* fluorinated bixbyite In2O3(111), F areal density 3.4 × 10¹⁴ cm⁻², ligand transfer F* + SiCl3(CH3) → Cl* + SiFCl2(CH3), which hands Cl to a top In atom (originally bonded to 3 O and 3 F), A = 1.78 nm² per surface cell: ωB97M-V//r2SCAN+rVV10 (remark: r2SCAN+rVV10 missed its lab check on barriers) transition-state energy (relative to the separated reactants) 0.24 eV, reverse barrier (from the adsorbed products) 1.84 eV